Compound, Symmetry, System, Method, Remark, Result
Co3Fe2Ge, #164, -, GAM, -, max. atomic spin moment ms 3.020 Bohr magnetons
CsCdCl2Br, P4/mmm, "Se substituting for Cl, 1 in 12", DFT-PBEsol, -, net spin magnetization integrated over the cell 1 Bohr magnetons; max. atomic spin moment ms 0.568 Bohr magnetons
Zn2Au2Mg3, #65, "neutral missing Au atom, simulation box of 28 atoms", DFT-r2SCAN, -, average outward displacement of the defect's nearest neighbors 0.022 angstrom; greatest distance moved by any host atom 0.364 angstrom
CdRb2F4, #139, -, sX-LDA, -, calculated band-gap energy 6.15 eV
Pb5SSe4, I4/m, -, PET-OMat-S (machine-learned potential), -, lowest zone-centre optic mode frequency (negative when imaginary) -34.91 cm^-1
Zn2AgZr3, #123, -, DFT-HSE06, -, D(E) averaged from about 0.4 eV below to about 0.4 eV above EF 0.524 states/eV per atom
LaPdGa, P-62m, "(10-10) surface, 18.6 Å film", DFT-HSE06, -, D(E) averaged from about 0.2 eV below to about 0.2 eV above EF 0.554 states/eV per atom
pyrite-type PdSe2, -, "In substituting for Pd, 1 of 8 replaced", r2SCAN+SOC, doubtful, substitution energy 0.03 eV
ordered In0.8Ga0.2As0.6Sb0.4, #8, -, DFT-r2SCAN, -, calculated band-gap energy 0.00 eV
InGa4P2As3, I-4m2, "Al substituting for Ga (next to 4 As), 1 in 20", DFT-HSE06, -, calculated widest DOS gap near the Fermi level EF 1.482 eV; calculated energy separation between the highest filled and lowest empty states 1.482 eV
RuYSi, #62, "(0 1 0) slab, film thickness 4.3 Å", DFT-PBEsol, -, D(E) averaged from about 0.2 eV below to about 0.2 eV above EF 0.611 states/eV per atom
MoZnF6, #12, "isolated sheet, 2 monolayers", r2SCAN+rVV10, -, magnetic moment per atom 0.25 μB/atom
Ga2Cu4LaCa2, #12, "(0 0 1) slab, film thickness 16.1 Å", vdW-DF-C09, doubtful, D(E) averaged from about 0.2 eV below to about 0.2 eV above EF 0.706 states/eV per atom
Y4RuIr2, R-3m, -, PET-OMAD-S (machine-learned potential), without LO-TO splitting, maximum zone-center phonon frequency (no LO-TO splitting) 186 cm^-1
Cu2B2SSe3, C2, "Zn substituting for Cu, 1 in 8", DFT-HSE06, -, substitution energy 1.68 eV
AgH3NBr, #11, "(0 1 0) slab, film thickness 14.8 Å", vdW-DF2, -, conduction band minimum below the vacuum level 3.36 eV
ordered PbS0.4Se0.2Te0.4, #12, "(0 1 0) slab, film thickness 4.4 Å", DFT-HSE06, -, calculated band-gap energy 1.92 eV
SnCd2Br6, #12, -, HSE06+D3, -, cell parameter a 17.49 angstrom; b 4.112 angstrom; c 8.152 angstrom; volumetric mass density 4.741 g/cm3; average nearest-neighbor distance ⟨dNN⟩ 2.811 angstrom; β angle of the conventional unit cell 100.5 degrees
Al3NiPtCoZr3, #143, "neutral Co interstitial, relative to the pure elements, supercell of 27 atoms", DFT-PBEsol, -, energy of formation 2.23 eV
TiRuRhZn, P4mm, -, PET-MAD-S 1.6 (machine-learned potential), -, ΔEf -0.65 eV/atom
ZnPd6Nb, #123, "neutral missing Pd atom (next to 2 Nb, 8 Pd and 2 Zn), relative to the pure elements, supercell of 32 atoms", DFT-r2SCAN, -, energy of formation 1.86 eV
Ti2IrNiCu2Al2, P-4m2, "Cd substituting for Cu (site 1 of 2), 1 in 8", DFT-HSE06, -, D(E) averaged from about 0.4 eV below to about 0.4 eV above EF 0.411 states/eV per atom
ordered CuAl0.5Ga0.5O2, #44, -, WC, doubtful: it includes the strain energy of another functional's geometry, ΔEf -1.75 eV/atom
FeZrSb, #186, "(11-20) slab, film thickness 8.6 Å", MS0, -, magnetic moment per atom 0.66 μB/atom